Relaxed structures from a DFT study of Tl on Si's site at the 90° Shockley partial in Si (Fd-3m)

They can include metastable forms and reference structures, such as a clean host or a free molecule. Learned potentials proposed many of the starting structures, and made any amorphous part.

The defect in the dipole's cell (Si575Tl, charge -1), relaxed in r2SCAN:
576
Lattice="18.8433 -18.9121 -0.0004 21.0148 18.9121 -0.0003 0 0 15.3992" pbc="T T T"
Si 16.453 -12.989 0.048
Si 23.082 -12.991 0.046
Si 18.669 -12.202 0.041
Si 25.255 -12.157 0.039
Si 11.929 -9.85 0.032
Si 18.639 -9.841 -0.001
Si 14.168 -9.048 0
Si 9.705 -5.787 0.048
Si 30.716 5.791 0.038
Si 32.946 6.663 0.048
Si 26.251 9.064 0
Si 28.493 9.86 0.032
Si 15.167 12.168 0.035
Si 21.751 12.215 0.039
Si 17.339 13.004 0.041
Si 23.966 13.004 0.048
Si 21.006 -16.15 0.103
Si 16.55 -15.349 0.091
Si 7.474 -6.654 0.052
Si 9.696 -3.371 0.069
Si 31.81 -2.893 0.099
Si 5.066 -2.746 0.11
Si 35.353 2.757 0.104
Si 8.647 2.897 0.13
Si 30.72 3.374 0.052
Si 4.339 3.569 0.103
Si 17.24 15.358 0.096
Si 23.869 15.363 0.093
Si 19.416 16.164 0.099
Si 37.944 -0.39 0.189
Si 2.481 0.405 0.194
Si 35.686 0.399 0.248
Si 4.738 -0.39 0.262
Si 31.476 -0.604 0.384
Si 9.09 0.619 0.534
Si 11.359 0.627 1.425
Tl 29.066 -0.542 1.479
Si 15.744 -0.398 1.691
Si 24.69 0.412 1.696
Si 26.349 -5.94 1.85
Si 26.43 -3.612 1.815
Si 13.15 -3.475 1.825
Si 19.907 -3.54 1.829
Si 28.653 -3.042 1.844
Si 15.451 -2.743 1.82
Si 22.145 -2.733 1.819
Si 22.425 -0.383 1.752
Si 18.006 0.394 1.754
Si 18.287 2.743 1.816
Si 24.972 2.757 1.819
Si 11.776 2.908 1.785
Si 20.523 3.55 1.826
Si 27.27 3.486 1.825
Si 13.991 3.593 1.804
Si 14.054 5.931 1.844
Si 21.94 -9.853 1.92
Si 15.292 -9.841 1.93
Si 28.52 -9.797 1.868
Si 17.524 -9.056 1.918
Si 24.133 -9.05 1.911
Si 30.737 -6.79 1.864
Si 17.561 -6.692 1.877
Si 24.153 -6.712 1.87
Si 13.085 -5.855 1.88
Si 19.795 -5.9 1.869
Si 20.631 5.91 1.866
Si 27.334 5.866 1.877
Si 16.259 6.702 1.866
Si 22.864 6.704 1.875
Si 9.685 6.799 1.862
Si 16.281 9.046 1.907
Si 22.896 9.067 1.916
Si 11.905 9.807 1.868
Si 18.476 9.855 1.916
Si 25.127 9.855 1.929
Si 17.691 -16.143 2.024
Si 19.887 -15.351 2.02
Si 13.085 -13.024 1.98
Si 19.781 -12.997 1.972
Si 15.312 -12.213 1.967
Si 21.978 -12.204 1.965
Si 10.812 -9.026 1.958
Si 10.827 -6.621 1.96
Si 32.915 -5.981 1.967
Si 6.317 -5.884 1.982
Si 32.856 -3.649 2.029
Si 6.244 -3.512 2.021
Si 34.985 -2.753 2.033
Si 8.466 -2.648 2.03
Si 31.945 2.642 2.012
Si 5.437 2.769 2.039
Si 34.167 3.513 2.018
Si 7.566 3.661 2.042
Si 7.507 5.992 1.97
Si 29.594 6.626 1.954
Si 29.608 9.032 1.956
Si 18.439 12.21 1.96
Si 25.104 12.224 1.967
Si 20.636 13.006 1.969
Si 20.532 15.362 2.016
Si 22.729 16.155 2.025
Si 1.41 -0.397 2.112
Si 39.016 0.41 2.108
Si 34.625 -0.404 2.209
Si 5.806 0.423 2.211
Si 32.338 0.302 2.329
Si 8.085 -0.311 2.393
Si 12.374 -0.306 3.419
Si 25.699 -0.377 3.643
Si 14.668 0.403 3.591
Si 27.934 0.404 3.581
Si 18.817 -2.751 3.749
Si 25.429 -2.735 3.727
Si 12.025 -2.647 3.741
Si 19.085 -0.4 3.684
Si 21.341 0.409 3.685
Si 14.998 2.746 3.72
Si 21.609 2.761 3.748
Si 17.22 3.537 3.744
Si 10.773 3.757 3.736
Si 18.637 -9.843 3.849
Si 25.223 -9.829 3.84
Si 14.166 -9.05 3.85
Si 27.418 -9.054 3.797
Si 20.851 -9.049 3.84
Si 14.198 -6.669 3.809
Si 20.885 -6.69 3.8
Si 27.421 -6.736 3.778
Si 29.654 -6.103 3.806
Si 16.453 -5.903 3.796
Si 23.098 -5.886 3.79
Si 29.656 -3.815 3.781
Si 16.555 -3.54 3.75
Si 23.208 -3.527 3.751
Si 28.36 2.708 3.787
Si 23.87 3.553 3.752
Si 17.324 5.894 3.785
Si 23.97 5.916 3.796
Si 10.779 6.061 3.775
Si 12.999 6.736 3.774
Si 19.539 6.7 3.795
Si 26.224 6.684 3.809
Si 13.002 9.055 3.795
Si 19.57 9.059 3.836
Si 26.252 9.064 3.849
Si 15.198 9.833 3.837
Si 21.784 9.855 3.846
Si 16.552 -15.35 3.942
Si 16.453 -12.991 3.898
Si 23.08 -12.994 3.896
Si 18.668 -12.203 3.891
Si 25.253 -12.162 3.889
Si 11.927 -9.852 3.882
Si 7.474 -6.654 3.901
Si 9.705 -5.787 3.897
Si 9.696 -3.371 3.918
Si 30.715 3.372 3.91
Si 30.712 5.79 3.893
Si 32.943 6.66 3.899
Si 28.493 9.859 3.881
Si 15.168 12.166 3.884
Si 21.752 12.215 3.887
Si 17.34 13.003 3.891
Si 23.967 13.004 3.897
Si 17.241 15.356 3.945
Si 23.869 15.363 3.942
Si 21.005 -16.151 3.953
Si 31.762 -2.894 3.964
Si 5.066 -2.746 3.959
Si 37.953 -0.391 4.044
Si 2.482 0.404 4.043
Si 35.357 2.755 3.954
Si 8.647 2.897 3.979
Si 4.338 3.567 3.953
Si 19.418 16.163 3.95
Si 4.739 -0.39 4.111
Si 35.699 0.402 4.106
Si 31.305 -0.61 4.332
Si 9.091 0.619 4.383
Si 29.05 -0.608 5.304
Si 11.359 0.627 5.273
Si 15.744 -0.399 5.54
Si 28.646 -2.899 5.645
Si 22.385 -0.382 5.624
Si 18.006 0.393 5.603
Si 24.631 0.414 5.575
Si 11.775 2.908 5.635
Si 28.52 -9.802 5.72
Si 30.748 -6.821 5.733
Si 17.559 -6.693 5.727
Si 24.164 -6.693 5.72
Si 13.085 -5.855 5.729
Si 19.791 -5.901 5.72
Si 26.37 -5.925 5.698
Si 26.431 -3.585 5.661
Si 13.15 -3.475 5.674
Si 19.9 -3.542 5.681
Si 15.451 -2.744 5.669
Si 22.135 -2.735 5.672
Si 18.286 2.742 5.665
Si 24.963 2.762 5.678
Si 27.255 3.533 5.703
Si 13.99 3.592 5.652
Si 20.521 3.55 5.677
Si 14.054 5.93 5.694
Si 20.63 5.91 5.716
Si 27.324 5.898 5.749
Si 16.259 6.701 5.715
Si 22.862 6.705 5.725
Si 9.686 6.795 5.713
Si 11.911 9.783 5.731
Si 13.087 -13.02 5.829
Si 19.785 -12.993 5.822
Si 15.314 -12.211 5.816
Si 21.982 -12.198 5.815
Si 15.292 -9.84 5.779
Si 21.946 -9.844 5.77
Si 17.524 -9.056 5.769
Si 10.813 -9.024 5.808
Si 24.142 -9.037 5.76
Si 10.827 -6.62 5.81
Si 32.916 -5.984 5.814
Si 6.318 -5.883 5.831
Si 7.507 5.991 5.821
Si 29.593 6.633 5.808
Si 16.281 9.045 5.756
Si 29.608 9.037 5.808
Si 22.896 9.068 5.766
Si 18.476 9.855 5.765
Si 25.127 9.855 5.778
Si 18.44 12.209 5.809
Si 25.104 12.225 5.816
Si 20.637 13.006 5.818
Si 17.696 -16.141 5.873
Si 19.892 -15.348 5.87
Si 32.853 -3.649 5.875
Si 6.246 -3.511 5.87
Si 34.985 -2.76 5.879
Si 8.467 -2.648 5.879
Si 31.952 2.653 5.867
Si 5.438 2.769 5.888
Si 34.175 3.519 5.864
Si 7.567 3.66 5.892
Si 20.534 15.361 5.866
Si 22.73 16.157 5.874
Si 1.415 -0.396 5.964
Si 34.615 -0.413 6.043
Si 39.024 0.412 5.959
Si 5.809 0.423 6.059
Si 8.087 -0.311 6.242
Si 32.326 0.308 6.197
Si 12.372 -0.306 7.268
Si 28.051 0.309 7.289
Si 14.665 0.402 7.439
Si 19.069 -0.399 7.543
Si 25.749 -0.39 7.451
Si 21.317 0.412 7.55
Si 27.423 -9.049 7.646
Si 20.886 -6.689 7.649
Si 27.426 -6.728 7.628
Si 29.646 -6.053 7.629
Si 16.452 -5.903 7.647
Si 23.1 -5.884 7.64
Si 29.648 -3.746 7.595
Si 16.551 -3.541 7.602
Si 23.204 -3.527 7.601
Si 18.812 -2.752 7.602
Si 25.426 -2.736 7.578
Si 12.025 -2.647 7.591
Si 14.997 2.744 7.568
Si 28.391 2.66 7.593
Si 21.602 2.763 7.602
Si 17.218 3.536 7.592
Si 23.863 3.557 7.607
Si 10.773 3.755 7.587
Si 17.324 5.892 7.634
Si 23.965 5.921 7.649
Si 10.78 6.06 7.627
Si 13.002 6.727 7.629
Si 19.537 6.7 7.644
Si 16.454 -12.989 7.747
Si 23.084 -12.99 7.746
Si 18.67 -12.201 7.74
Si 25.256 -12.157 7.739
Si 11.928 -9.849 7.732
Si 18.638 -9.841 7.699
Si 25.226 -9.823 7.69
Si 14.167 -9.049 7.7
Si 20.853 -9.047 7.69
Si 14.197 -6.668 7.659
Si 9.705 -5.785 7.747
Si 30.715 5.797 7.742
Si 26.215 6.704 7.671
Si 32.946 6.664 7.748
Si 13.007 9.044 7.654
Si 19.57 9.059 7.684
Si 26.248 9.078 7.706
Si 15.2 9.832 7.686
Si 21.784 9.856 7.695
Si 28.492 9.864 7.732
Si 15.17 12.167 7.733
Si 21.753 12.215 7.736
Si 17.342 13.002 7.741
Si 23.967 13.007 7.745
Si 21.01 -16.149 7.802
Si 16.554 -15.349 7.789
Si 7.474 -6.65 7.751
Si 9.696 -3.37 7.768
Si 31.777 -2.888 7.817
Si 5.069 -2.745 7.808
Si 35.357 2.757 7.8
Si 8.647 2.896 7.83
Si 30.725 3.38 7.758
Si 4.342 3.57 7.803
Si 17.242 15.355 7.794
Si 23.872 15.365 7.789
Si 19.418 16.163 7.798
Si 37.947 -0.391 7.884
Si 2.492 0.407 7.891
Si 35.686 0.4 7.943
Si 4.745 -0.389 7.961
Si 31.333 -0.607 8.201
Si 9.09 0.618 8.234
Si 29.069 -0.613 9.13
Si 11.359 0.625 9.124
Si 15.734 -0.398 9.392
Si 24.676 0.407 9.401
Si 26.374 -5.918 9.549
Si 26.438 -3.578 9.511
Si 13.148 -3.475 9.525
Si 19.903 -3.54 9.53
Si 28.656 -2.896 9.5
Si 15.448 -2.744 9.52
Si 22.139 -2.733 9.522
Si 22.411 -0.382 9.458
Si 17.991 0.395 9.456
Si 18.28 2.744 9.516
Si 24.971 2.756 9.521
Si 11.776 2.906 9.486
Si 27.274 3.49 9.527
Si 13.992 3.586 9.504
Si 20.514 3.554 9.528
Si 14.057 5.922 9.546
Si 15.294 -9.838 9.629
Si 21.949 -9.841 9.62
Si 28.521 -9.797 9.569
Si 17.526 -9.054 9.618
Si 24.145 -9.033 9.61
Si 30.738 -6.786 9.566
Si 17.561 -6.691 9.577
Si 24.168 -6.689 9.57
Si 13.084 -5.855 9.579
Si 19.794 -5.899 9.57
Si 20.626 5.913 9.566
Si 27.333 5.873 9.579
Si 16.261 6.697 9.564
Si 22.858 6.709 9.577
Si 9.687 6.799 9.563
Si 16.285 9.041 9.603
Si 22.894 9.073 9.617
Si 11.906 9.808 9.57
Si 18.479 9.853 9.615
Si 25.121 9.871 9.629
Si 17.698 -16.139 9.72
Si 19.894 -15.346 9.718
Si 13.09 -13.016 9.678
Si 19.787 -12.99 9.671
Si 15.317 -12.209 9.666
Si 21.985 -12.195 9.664
Si 10.812 -9.024 9.658
Si 10.826 -6.619 9.66
Si 32.918 -5.982 9.663
Si 6.317 -5.88 9.682
Si 32.857 -3.649 9.731
Si 6.245 -3.509 9.721
Si 34.988 -2.759 9.729
Si 8.467 -2.647 9.73
Si 31.958 2.659 9.717
Si 5.439 2.771 9.739
Si 34.18 3.523 9.712
Si 7.568 3.662 9.743
Si 7.508 5.994 9.67
Si 29.594 6.633 9.656
Si 29.607 9.038 9.657
Si 18.444 12.207 9.658
Si 25.101 12.236 9.667
Si 20.64 13.006 9.667
Si 20.538 15.361 9.712
Si 22.734 16.156 9.722
Si 1.421 -0.395 9.805
Si 39.032 0.414 9.794
Si 34.627 -0.41 9.893
Si 5.808 0.424 9.912
Si 8.087 -0.31 10.094
Si 32.343 0.318 10.059
Si 12.371 -0.306 11.121
Si 28.057 0.315 11.11
Si 25.756 -0.387 11.302
Si 14.664 0.401 11.294
Si 25.433 -2.733 11.431
Si 12.024 -2.647 11.442
Si 19.073 -0.398 11.382
Si 21.323 0.411 11.382
Si 14.997 2.743 11.422
Si 28.396 2.662 11.443
Si 21.604 2.762 11.446
Si 17.218 3.538 11.446
Si 10.774 3.756 11.436
Si 18.64 -9.839 11.548
Si 25.228 -9.821 11.54
Si 14.168 -9.047 11.55
Si 20.855 -9.045 11.54
Si 27.425 -9.045 11.496
Si 14.198 -6.667 11.509
Si 20.889 -6.687 11.499
Si 27.429 -6.723 11.48
Si 29.648 -6.046 11.481
Si 16.453 -5.902 11.496
Si 23.103 -5.882 11.491
Si 29.651 -3.738 11.459
Si 16.553 -3.54 11.451
Si 23.21 -3.525 11.451
Si 18.814 -2.75 11.451
Si 23.866 3.554 11.451
Si 17.324 5.894 11.487
Si 23.966 5.918 11.493
Si 10.78 6.061 11.475
Si 13.001 6.732 11.471
Si 19.537 6.701 11.497
Si 26.215 6.704 11.497
Si 13.006 9.05 11.491
Si 19.57 9.06 11.537
Si 26.247 9.078 11.542
Si 15.202 9.827 11.531
Si 21.783 9.857 11.548
Si 16.559 -15.345 11.638
Si 16.457 -12.986 11.597
Si 23.083 -12.989 11.596
Si 18.672 -12.199 11.59
Si 25.256 -12.155 11.589
Si 11.929 -9.847 11.581
Si 7.474 -6.651 11.601
Si 9.705 -5.785 11.597
Si 9.695 -3.37 11.619
Si 35.364 2.761 11.648
Si 30.729 3.384 11.607
Si 30.716 5.8 11.591
Si 32.948 6.666 11.598
Si 28.492 9.864 11.581
Si 15.175 12.159 11.576
Si 21.752 12.217 11.589
Si 17.345 13 11.587
Si 23.966 13.008 11.599
Si 17.25 15.352 11.64
Si 23.869 15.366 11.643
Si 19.425 16.163 11.643
Si 21.007 -16.149 11.653
Si 31.784 -2.885 11.671
Si 5.067 -2.744 11.659
Si 37.97 -0.389 11.722
Si 2.482 0.406 11.743
Si 8.647 2.897 11.68
Si 4.34 3.571 11.653
Si 4.739 -0.389 11.812
Si 35.726 0.408 11.773
Si 31.348 -0.6 12.052
Si 9.09 0.619 12.085
Si 29.078 -0.598 12.957
Si 11.358 0.627 12.976
Si 15.743 -0.398 13.242
Si 24.657 0.409 13.243
Si 22.399 -0.384 13.294
Si 18.005 0.394 13.305
Si 11.776 2.908 13.336
Si 28.521 -9.798 13.418
Si 30.744 -6.803 13.407
Si 17.561 -6.691 13.426
Si 24.172 -6.686 13.421
Si 13.085 -5.854 13.43
Si 19.794 -5.899 13.419
Si 26.379 -5.912 13.402
Si 26.449 -3.571 13.365
Si 13.15 -3.474 13.375
Si 19.905 -3.541 13.38
Si 28.665 -2.876 13.367
Si 15.45 -2.743 13.37
Si 22.141 -2.733 13.372
Si 18.285 2.743 13.366
Si 24.974 2.758 13.365
Si 27.263 3.529 13.356
Si 13.991 3.592 13.354
Si 20.521 3.551 13.377
Si 14.054 5.931 13.394
Si 20.63 5.911 13.416
Si 27.327 5.899 13.41
Si 16.259 6.702 13.416
Si 22.862 6.705 13.425
Si 9.686 6.798 13.412
Si 11.909 9.797 13.412
Si 13.094 -13.012 13.528
Si 19.786 -12.991 13.522
Si 15.319 -12.206 13.516
Si 21.984 -12.195 13.515
Si 15.295 -9.836 13.479
Si 21.95 -9.84 13.47
Si 17.526 -9.053 13.468
Si 10.814 -9.022 13.508
Si 24.146 -9.031 13.461
Si 10.828 -6.619 13.51
Si 32.925 -5.997 13.503
Si 6.317 -5.883 13.532
Si 7.507 5.993 13.52
Si 29.594 6.636 13.504
Si 16.281 9.046 13.457
Si 29.61 9.039 13.506
Si 22.896 9.069 13.466
Si 18.476 9.855 13.467
Si 25.127 9.856 13.479
Si 18.439 12.21 13.51
Si 25.104 12.225 13.517
Si 20.637 13.007 13.519
Si 17.693 -16.14 13.573
Si 19.89 -15.347 13.569
Si 32.871 -3.671 13.571
Si 6.244 -3.511 13.571
Si 34.995 -2.762 13.571
Si 8.466 -2.647 13.58
Si 31.968 2.668 13.562
Si 5.438 2.77 13.589
Si 34.185 3.53 13.561
Si 7.567 3.661 13.592
Si 20.533 15.363 13.566
Si 22.73 16.157 13.575
Si 1.411 -0.395 13.662
Si 34.674 -0.406 13.709
Si 39.017 0.412 13.656
Si 5.806 0.423 13.761
Si 8.085 -0.31 13.943
Si 32.427 0.339 13.857
Si 27.986 0.43 14.809
Si 12.374 -0.306 14.97
Si 25.762 -0.366 15.128
Si 14.668 0.403 15.142
Si 19.084 -0.399 15.236
Si 21.338 0.408 15.235
Si 27.424 -9.043 15.345
Si 20.889 -6.687 15.348
Si 27.432 -6.723 15.33
Si 29.658 -6.054 15.315
Si 16.454 -5.902 15.346
Si 23.104 -5.88 15.341
Si 29.672 -3.754 15.309
Si 16.555 -3.54 15.301
Si 23.221 -3.52 15.299
Si 18.817 -2.751 15.3
Si 25.447 -2.721 15.283
Si 12.025 -2.647 15.291
Si 14.998 2.746 15.27
Si 28.374 2.705 15.254
Si 21.61 2.76 15.297
Si 17.22 3.538 15.294
Si 23.871 3.551 15.297
Si 10.773 3.757 15.286
Si 17.324 5.894 15.336
Si 23.97 5.915 15.344
Si 10.779 6.062 15.325
Si 12.999 6.736 15.324
Si 19.538 6.7 15.346
Si 13.003 9.056 15.344
Si 25.227 -9.823 15.39
Si 20.853 -9.047 15.389
Si 14.199 -6.668 15.359
Si 26.224 6.686 15.355
Si 19.57 9.059 15.386
Si 15.198 9.834 15.386
Si 21.784 9.855 15.396
